r²SCAN+D3(BJ)-ATM run on monoclinic LiVS3 in No. 8 finished: atomic volume = 21.7 Å^3/atom
r²SCAN+rVV10 run on monoclinic InSe in No. 12, +1.5% biaxial strain in the (100) plane, other dimensions held (remark: doubtful: it relaxed to a cell whose proportions differ from the given one's by over 8%) finished: E(ε) − E(0) = 2.920 meV/atom, mean in-plane normal stress in the tension-positive convention = 1.120 GPa
LDA run on trigonal Ni2AgCuIn2 in No. 156 finished: atomic volume = 14.4 Å^3/atom
r2SCAN run on Mg2TiAl in P4/mmm, on the lattice of Mg2TiSn finished: theoretical energy band gap = 0.00 eV
HSE06 run on orthorhombic HfFe5 in No. 65 finished: net spin moment = 2.12 μB/atom
HSE06+D3(BJ) run on rhombohedral BiAsSe3 in No. 160 finished: heat of formation = -0.22 eV per atom
HSE06+D3(BJ) run on monoclinic C2I4S2 in No. 14 finished: heat of formation = 0.22 eV per atom
PET-OMAD-S (machine-learned potential) run on orthorhombic TiNb2VN4 in No. 25 finished: lowest optical-branch frequency at the BZ center (negative for an imaginary mode) = 201.1 cm-1